crystal  system  functional  remark  base-10 logarithm of the surface mass-transport coefficient δD in cm³ s⁻¹ in the [11-1] direction at 100 °C, stoichiometric material  base-10 logarithm of the surface mass-transport coefficient δD in cm³ s⁻¹ in the [11-1] direction at 300 °C, stoichiometric material  base-10 logarithm of the surface mass-transport coefficient δD in cm³ s⁻¹ in the [11-1] direction at 400 °C, stoichiometric material
W-site vacancy on the Si-terminated (112) surface of C11b WSi<sub>2</sub>  top atoms shifted to the lowest form found in the cut's own cell  PBEsol + transition-state theory with r2SCAN vibrations  the same calculation in r2SCAN missed its lab check on pure metals' adatoms; its lowest form is Si vacancy plus W vacancy plus Si adatom; a lower path may exist; may depend on the cell's size; this form of the face wouldn't be stable in equilibrium; may not be converged with the cell's size  -85.9  -58.5  -51.0